crystal; system; functional; bond length averaged over the stretching bonds [angstrom]
α-cristobalite SiO2(101) with 4.9 single silanols per nm²; "band of the Si-O stretch of OH bonded to Si (mixed with the motion of the slab's own bonds; the higher in wavenumber of 2 such; one mode per cell) at the reacting site before the step O-HfCl3* + H2O2 → O-HfCl2(OOH)* + HCl (earlier: HfCl4 binds at O-H and loses Cl as HCl), 1.6 nm² cell"; PBEsol; 1.619